| compound | symmetry | functional | ΔH$_f$ [eV/atom] |
|---|---|---|---|
| Nb2S | P4/nmm | r2SCAN | -0.77 |
| NbNiSn | F$\bar{4}$3m, No. 216 | r2SCAN | -0.19 |
| Li$_5$N$_3$Zn$_2$ | R3m, No. 160 | r2SCAN | -0.43 |
| CaLaNi$_4$ | F$\bar{4}$3m, No. 216 | r2SCAN | -0.20 |
| Ca$_6$Fe$_5$Ge$_5$O$_{24}$ | I4$_1$/a, No. 88 | r²SCAN+U | -2.38 |
| RbAg2Te2 | P21/m | r²SCAN+rVV10 | -0.48 |
| ordered SiTe$_{1.5}$Se$_{0.5}$ | I$\bar{4}$, No. 82 | r2SCAN | -0.18 |
| Si3CO4 | C2/c | r2SCAN | -2.30 |